formula & case & theory & remark & O 1s binding energy (referenced to the vacuum level of the adsorbate-free surface, calibrated to one measured line) [eV] & ΔE$_B$(O 1s) relative to the substrate line [eV] \\
\hline
dried a-SiO$_2$ with strained, exposed Si atoms and 1.4 free OH groups per nm² & O atom (in C4H8O; bonded to C, and to Si of the surface) of reacted butanal (inserted into a surface Si-O bond), adsorbed at a surface density of 0.69 × 10¹⁴ per cm² & HSE06 ΔSCF on r²SCAN+rVV10 geometries & its lab check passed, but had no case like this; one small patch, and a learned potential made the glass; the surface is metastable, as it has a lower form; other products may be lower & 538.05 & -0.11 \\